NaCuAl₂S₄ (Pc) / r²SCAN / DOS effective mass of electrons m_de: 0.28 m_0 / density of states effective mass of holes m_dh: 8.44 m_0 / smallest vertical gap to the next band up among states near the conduction band edge: 0.69 eV / m*_e along the lightest axis: 0.24 m_0 / maximum directional electron effective mass: 0.33 m_0 / abs(E_c↑ − E_c↓): 0.00 eV
La₂Th₂UO₁₀ (R3̄m) / r²SCAN / formation energy: -3.9 eV atom⁻¹
Ti3Pd2AuBN2 (P-3m1) / r²SCAN / net spin moment: 0.0 Bohr magnetons per atom
YRu₂Sb (Fm3̄m) / r2SCAN+rVV10 / cell volume per atom: 17 A^3/atom